Calculated properties

With HSE06 ΔSCF on r²SCAN+rVV10 geometries, we obtain for a Sb atom (in C2H5OSb; bonded to O, and to 2 O of the surface) of the adsorbed product of the step O-H* + O-Sb(OEt)2* → (O)2Sb(OEt)* + EtOH (earlier: Sb(OEt)3 binds at O-H and loses OEt as EtOH) on a-SiO₂ with OH coverage of 4.1 nm⁻² (coverage 0.69 per nm²) (remark: its lab check passed, but had no case like this; one small patch, and a learned potential made the glass; the surface is metastable, as it has a lower form; its calibration, in a metal, may not carry over; the product may have lower forms; less sure, as electrons probably drifted into a level that the hole pulls down) a BE(Sb 3d5/2) relative to E_vac of the surface prior to adsorption (single-line experimental calibration) of 536.55 eV.